Calculated properties

Calculations on the gas-phase reaction MoOCl3 + H2 → Mo(O)HCl2 + HCl with CCSD(T)//PBE0-D3(BJ) (remark: not checked against measurements) yield a one-step barrier height in enthalpy at 298 K with respect to the free reactants of 97.5 kJ/mol.
With r2SCAN-D4//PBE0-D3(BJ), we obtain for the gas-phase reaction Si(OMe)3(OiPr) → Si(OH)(OMe)3 + propene (remark: not checked against measurements) a one-step enthalpic barrier at 298 K of 226.6 kJ/mol.
With PW6B95-D3(BJ)//ωB97X-D3(BJ), we obtain for the gas-phase addition MoOF4 + SiH4 → Mo(SiH3)(OH)F4 (remark: not checked against measurements) a 298 K activation enthalpy for the singlet channel measured from the separated-reactant asymptote of 218.3 kJ/mol.
With PBE0-D3(BJ), we obtain for the gas-phase reaction TaCl4(NEtMe) → TaHCl4 + MeN=CHMe (remark: not checked against measurements; the saddle lies below the separated products) a one-step enthalpic barrier at 298 K of 158.9 kJ/mol and a one-step activation entropy at 298 K and 1 bar of -14 J/(mol K).
With PW6B95-D3(BJ)//ωB97X-D3(BJ), we obtain for the gas-phase silylation NiCp2 + SiH4 → Ni(SiH3)Cp + CpH (remark: not checked against measurements) an activation enthalpy at 298 K relative to the separated reactants on the triplet surface of 163.7 kJ/mol.
Calculations on the gas-phase reaction Al(N(CH3)2)Cl2 → AlHCl2 + CH3NCH2 with ωB97M-V//PBE0-D3(BJ) (remark: this method missed its lab check on main-group barriers; the saddle lies below the separated products) yield an enthalpy barrier at 298 K for one step of 164.9 kJ/mol.
With ωB97M(2)//PBE0-D3(BJ), we obtain for the gas-phase reaction Ti(NMe2)4 + H2 → TiH(NMe2)3 + HNMe2 (remark: not checked against measurements) a one-step barrier height in enthalpy at 298 K with respect to the free reactants of 109.1 kJ/mol.
With PBE0-D3(BJ), we obtain for the gas-phase reaction InEtCl2 → InHCl2 + C2H4 (remark: not checked against measurements) a one-step enthalpic barrier at 298 K of 204.5 kJ/mol and a one-step activation entropy at 298 K and 1 bar of -18 J/(mol K).